Computed values

formula; case; theory; remark; result
reaction of adsorbed Zn(C2H5) with adsorbed RuOF4 to form adsorbed Zn(C2H5)F and RuOF3 on Ru(0001); -; harmonic transition-state theory on RPBE//rev-vdW-DF2; -; log10 of the reverse reaction rate per site in s⁻¹ at unit coverages and 300 °C 8.9
the reaction SiH3OCH(CH3)2* → CH3CH(CH3)O* + SiH3* on Si-terminated C54-TiSi2(111); -; harmonic transition-state theory on RPBE//rev-vdW-DF2; "a lower path, on which other bonds change too, may exist; the barrier may be too low, as DFT didn't follow the whole path; DFT didn't follow the whole path"; "log10 of the reverse reaction rate per site in s⁻¹ at unit coverages and 300 °C 1.6; log10 of the reaction probability per incident gas molecule at 300 °C -17.7"
reaction Rh(C2H4)2(Cp)* → Rh(cyclo[CCHCHCHCH])(C2H4)2* + H* on Rh(111); -; harmonic transition-state theory on RPBE//rev-vdW-DF2; -; "log10 of the reverse reaction rate per site in s⁻¹ at unit coverages and 300 °C 0.3; log10 of the reaction probability per incident gas molecule at 300 °C -11.0"
reaction Mo((CH3)3CN)Cl* → Mo((CH3)3CN)* + Cl* on Mo(110); -; harmonic transition-state theory on optB88-vdW//rev-vdW-DF2; "the same calculation in rev-vdW-DF2 missed its lab check on barriers; a bond is so stretched that an adsorbate may be little more than its pieces; a ligand is bound by another atom than usual"; log10 of the reverse reaction rate per site in s⁻¹ at unit coverages and 300 °C 7.6
reaction of adsorbed NH with adsorbed O to give adsorbed OH and adsorbed N on the Si-terminated (112) surface of tetragonal MoSi2; -; harmonic transition-state theory on optB88-vdW//rev-vdW-DF2; "the same calculation in rev-vdW-DF2 missed its lab check on barriers; the surface itself rearranges"; log10 of the reverse reaction rate per site in s⁻¹ at unit coverages and 300 °C 7.3
the reaction Al(C2H5)(acac)* → Al(acac)* + C2H5* on Al/Co-terminated CoAl(110); acac: acetylacetonate; harmonic transition-state theory on RPBE//rev-vdW-DF2; -; log10 of the reverse reaction rate per site in s⁻¹ at unit coverages and 300 °C 6.1
splitting of chemisorbed SiI3N(CH3)2 into adsorbed SiI2N(CH3)2 and an iodine adatom on Si-terminated TaSi2(10-12); -; harmonic transition-state theory on RPBE//rev-vdW-DF2; the surface itself rearranges; log10 of the reverse reaction rate per site in s⁻¹ at unit coverages and 300 °C -2.0
the reaction NH3* + F* → NH2* + HF* on Ir(111); -; harmonic transition-state theory on RPBE//rev-vdW-DF2; -; log10 of the reverse reaction rate per site in s⁻¹ at unit coverages and 300 °C 8.5
reaction Pt(MeCp)(CH3)2* → Pt(CH3)2* + (MeCp)* on Si-terminated PtSi(011) (axes b < a < c); -; harmonic transition-state theory on rev-vdW-DF2; "this method missed its lab check on barriers; a pose with a barely broken bond is lower; the barrier may be far too high, as the path may not begin at the reactant's lowest pose"; log10 of the reverse reaction rate per site in s⁻¹ at unit coverages and 300 °C 0.5